When Rh (110) (Fm-3m) deposited on Mg2V2O7 (001) (P-1) is calculated with r2SCAN+rVV10 (remark: this method failed a lab check: work of separation), the separation work is 1.20 J/m^2.
We ran r2SCAN+rVV10 on SiS2 (010) (Ibam) deposited on Sr3Sn2O7 (100) (Cmcm) and found that its separation work is 0.270 J/m^2, its shortest interfacial contact distance is 3.27 Å and its interfacial dipole is -0.180 eV.
When MgF2 (110) (P42/mnm) deposited on BaO2H2 (001) (P21/c) is calculated with r2SCAN+rVV10, the separation work is 1.05 J/m^2 and the shortest interfacial contact distance is 1.82 Å.
When P-3m1 MgBr2(0001) on C2/m Gd3BiO3(001) is calculated with r2SCAN+rVV10, the separation work is 0.321 J/m^2, the shortest interfacial contact distance is 3.17 Å and the interfacial dipole is -0.148 eV.
When ZnSiN2 (100) (Pna21) deposited on Ca3SnO (100) (Pm-3m) is calculated with r2SCAN+rVV10, the separation work is 1.63 J/m^2, the shortest interfacial contact distance is 1.66 Å and the interfacial dipole is 1.84 eV.
We ran r2SCAN+rVV10 on Im-3m Nb(100) on P43212 ZnP2(001) (remark: this method failed a lab check: work of separation) and found that its separation work is 3.14 J/m^2.
We ran r2SCAN+rVV10 on CaGa4O7 (100) (C2/c) deposited on NiO (100) (Fm-3m) and found that its separation work is 1.93 J/m^2, its shortest interfacial contact distance is 1.94 Å and its interfacial dipole is 1.39 eV.
When F-43m BeTe(110) on Pnnm RuAs2(010) is calculated with r2SCAN+rVV10, the separation work is 1.33 J/m^2, the shortest interfacial contact distance is 2.24 Å and the interfacial dipole is -0.00336 eV.
When W2C (101) (Pbcn) deposited on CaPtO3 (010) (Cmcm) is calculated with r2SCAN+rVV10 (remark: this method failed a lab check: work of separation), the separation work is 5.36 J/m^2.
When AlInN2 (110) (Pmc21) [wurtzite (10-10)] deposited on CaCl2 (100) (Pnnm) is calculated with r2SCAN+rVV10, the separation work is 0.832 J/m^2, the shortest interfacial contact distance is 2.23 Å and the interfacial dipole is -1.31 eV.
We ran r2SCAN+rVV10 on Nb2O5 (100) (C2/c) deposited on MgI2 (0001) (P-3m1) and found that its separation work is 0.248 J/m^2, its shortest interfacial contact distance is 3.23 Å and its interfacial dipole is 0.300 eV.
When Li (110) (Im-3m) deposited on RuAl (110) (Pm-3m) is calculated with r2SCAN+rVV10, the separation work is 2.37 J/m^2, the shortest interfacial contact distance is 2.65 Å and the contact potential across the interface is -1.51 eV.